Computed values

When the second transition state in the aqueous oxidation of the Si-As bond of Si(OH)3-AsH2 (a cluster model of arsenic-doped silicon) by peracetic acid (3 further explicit waters, etchant at 1 mol/L, multistep oxidation; at this point: Si-O forms) is calculated with B3LYP-D4/C-PCM, the silicon–arsenic separation along the bond to the leaving group is 2.418 angstrom, the modulus of the imaginary frequency ω_i is 115 cm^-1, the silicon–oxygen separation along the forming bond is 2.281 angstrom and the ∠(forming bond, bond to LG) is 68 deg.
We ran B3LYP-D4/C-PCM on the first intermediate in the aqueous cleavage of the Si-As bond of Si(OH)3-AsH2 (a cluster model of arsenic-doped silicon) by HF2⁻ (3 further explicit waters, etchant at 1 mol/L, associative path; at this point: adduct) and found that its silicon–arsenic separation along the bond to the leaving group is 2.403 angstrom, its length of the new Si-F bond is 1.766 angstrom and its angle of the new bond relative to the bond to the leaving group is 87 deg.